First-principles data

Task: estimate the PET-OMat-S (machine-learned potential) result for Mn2Fe3Pd2 (#107).
Answer: K0 138 GPa

Q: What does LDA give for GaBr2 (#12)?
A: The K0 is 24 GPa.